* amorphous phase of InGaZnO4 (3 K/ps quench), Zn atom (bonded to 4 O at 1.93 to 2.05 Å), melt-quench model no. 3, without defects: r2SCAN with semicore states (remark: such values missed their lab check; a learned potential made the glass) ⁶⁷Zn C_Q 29.8 MHz